First-principles data

Ba2ScMoO6 in I4/mmm was studied in r²SCAN+U, where its mean electron mass equals 1.30 m_e. HoB6O9(OH)3 in R3c was studied in r2SCAN, where its mean electron mass equals 0.73 m_e.